Simulation summary

monoclinic Ag4Cu3Pt in C2/m by EAM (force field) => average volume per atom 14.9 Å³ per atom
rhombohedral Be3STe3Zn in R3m by HSE => average volume per atom 21.7 Å³ per atom
orthorhombic Ag2GeS4Sr in I222 by HSE => average volume per atom 22.8 Å³ per atom
hexagonal CrRh5 in P-62m by GGA-PBEsol => average volume per atom 13.1 Å³ per atom
MgHgZn2Se4 in Cm by vdW-DF-C09 => average volume per atom 25.4 Å³ per atom
triclinic CdGa3Pd8 in P1 by r²SCAN => average volume per atom 15.2 Å³ per atom
orthorhombic Ge2Si2Ti5W in Cmmm by r²SCAN+SOC => average volume per atom 15.3 Å³ per atom
monoclinic Cd2Hg4STe6Zn in Cm by HSE => average volume per atom 32.9 Å³ per atom
monoclinic Ba4Cd4PdRh7 in Cm by r²SCAN => average volume per atom 25.6 Å³ per atom
tetragonal Mo5NbW4 in P4/mmm by r²SCAN => average volume per atom 15.9 Å³ per atom
orthorhombic BaBi3Pt in Pmn2_1 by r²SCAN => average volume per atom 31.4 Å³ per atom
Al2OSe2 in Imm2 by GGA-PBEsol => average volume per atom 22.5 Å³ per atom
orthorhombic CdHg3S2Se2 in Cmm2 by mBEEF => average volume per atom 27.8 Å³ per atom
triclinic Al7AsP4Sb2 in P1 by GGA-PBEsol => average volume per atom 23.0 Å³ per atom
orthorhombic GeOSe2Sr in P2_12_12_1 by r²SCAN => average volume per atom 24.9 Å³ per atom
cubic GeS3Sr in Pm-3m by LDA => average volume per atom 21.5 Å³ per atom
InAl2C in C2/m by SevenNet-l3i5 (machine-learned potential) => average volume per atom 17.4 Å³ per atom
trigonal Mn4NbTi in P-3m1 by MACE-MPA-0 (machine-learned potential) => average volume per atom 12.9 Å³ per atom
Ba4PbTe5 in I4/mmm by r²SCAN => average volume per atom 42.3 Å³ per atom
SrTi3O7 in P21/m by GGA-PBEsol => average volume per atom 12.1 Å³ per atom
cubic HfV3 in Fm-3m by GGA-PBEsol => average volume per atom 14.9 Å³ per atom
rhombohedral F6MgMn2 in R-3 by r²SCAN => average volume per atom 14.9 Å³ per atom
monoclinic CuMg4Ni2Pd in C2/m by r²SCAN => average volume per atom 14.6 Å³ per atom
monoclinic B2Ba2CaS6 in C2/m by PET-OMAD-S (machine-learned potential) => average volume per atom 23.2 Å³ per atom